| compound | symmetry | method | elastic constant C44 [GPa] | Poisson's ratio (Hill average) | longitudinal speed of sound in a polycrystal [km/s] | transverse speed of sound in a polycrystal [km/s] | elastic Debye temperature [K] |
|---|---|---|---|---|---|---|---|
| La3Sn | #139 | PET-OMAD-S (machine-learned potential) | 19.13 | 0.323 | 3.042 | 1.557 | 167.0 |
| LuScSi | I4/mmm | MACE-MPA-0 (machine-learned potential) | 44.30 | 0.232 | 4.713 | 2.785 | 328.3 |